According to HISS, V_O–2H complex in low-density a-InGaZnO$_{4}$ (5.53 g/cm³) (averaged over sites) (remark: a learned potential made the glass; not checked against measurements) has a lowest E$_{m}$ for one H jump from metal to metal, charge 0 of 0.87 eV, a lowest activation energy E$_{a}$ for forming H$_{2}$ from two metal–hydrogen bonds in one step (charge 0) of 1.74 eV and a lowest energy barrier for converting two metal-bonded hydrogen atoms into one metal-bonded hydrogen and a hydroxyl group in a single hop (charge state 0) of 1.97 eV. At the r2SCAN level, hydrogen interstitial defect in a-In-Zn-O, In/Zn = 2/1 (averaged over sites) (remark: a learned potential made the glass; not checked against measurements) shows a lowest single-hop barrier for proton transfer to another O, charge +1 of 0.72 eV.